Computed values

At the DFT-r2SCAN level, a (1 0 0)-oriented ErSF surface (P4/nmm) (ErSF-terminated, with ErSF beneath, from the bulk band edges) (remark: 4f levels left out) shows an IP of 5.80 eV. According to DFT-HSE06, a vacant barium site in Ba$_2$AgSi$_3$ (Fddd) (site 16g at 0.12 0.12 0.0) has a trap level E$_t$ − E$_v$ (0/1-) of 0.00 eV, a trap depth E$_c$ − E$_t$ (0/1-) of 0.17 eV, a trap level E$_t$ − E$_v$ (1-/2-) of 0.04 eV and a trap depth E$_c$ − E$_t$ (1-/2-) of 0.13 eV. At the DFT-r2SCAN level, a neutral vacant indium site in Pt$_3$In$_2$ (P6$_3$/mmc) (site 2b at 0 0 0.25, In-rich) shows a formation energy without structural relaxation of 3.17 eV and a net moment change of 0.0 μ_B. At the r2SCAN+rVV10 level, the (210) surface of BaAl2Te4 (P4/nbm) (ending in BaTe (out of BaAl2Te2) over Te, Al2Te (out of BaAl2Te2) and Te, from the bulk band edges) shows an IP of 4.53 eV. At the DFT-r2SCAN level, a (1 1 1)-oriented barium carbide surface (C2/c) (C-terminated, with Ba beneath, from the bulk band edges) shows an E$_{vac}$ − E$_{CBM}$ of 2.52 eV. According to r2SCAN with HSE06 band edges, an antimony-on-arsenic substitution in gallium arsenide (in the growth that favours it most) has a defect formation energy at the valence band maximum (q = 0) of 0.25 eV. At the r2SCAN with HSE06 band edges level, a vacant antimony site in MgTa$_2$Ir$_3$Sb$_3$ (Cc) (site 4a at 0.24 0.08 0.76) (remark: further charges may be stable) shows a zero-phonon energy for hole capture at a centre of charge -2 of 0.97 eV, a Franck-Condon shift d$_{FC}$ for capture of a hole by a center of charge -2 of 0.11 eV, an avg. phonon energy (h⁺ capture at q = -2) of 16 meV, a lower bound on the HR factor for hole capture at charge -2 of 6.5, a classical barrier ΔE$_b$ for non-radiative hole capture in the -2 charge state of 1.72 eV and a peak photon energy emitted if hole capture by the -2 charge state is radiative of 0.86 eV. According to RPA+ on HSE06's orbitals, bromine vacancy migration in rocksalt lithium bromide (q = +1) has an energy barrier of the shortest elementary jump (3.87 Å) of 0.73 eV.